Computed values

## L12 Fe₃Ga
r2SCAN meta-GGA results
bulk modulus K: 170 GPa

## Mg4IrPtAl2 in P-6m2, at 6 GPa
LAK results
computed band gap: 0.00 eV

## GeI₃ in #148, +3% biaxial strain in the (10-10) plane, other dimensions held
HSE06+D3 results
⟨d_NN⟩: 2.503 Å
minimum first-shell distance around I: 2.512 Å
longest I bond length in the first coordination shell: 2.515 Å

## intermetallic TiRuAl in #38
r2SCAN meta-GGA results
longest Ti bond length in the first coordination shell: 3.134 Å